{"formula": "the gas-phase dissociative electron attachment e⁻ + SiMeF → SiF + CH3⁻", "xc": "r²SCAN-D4//ωB97X-D3(BJ)", "remark": "not checked against measurements", "thermodynamic threshold energy at 0 K [eV]": 3.12}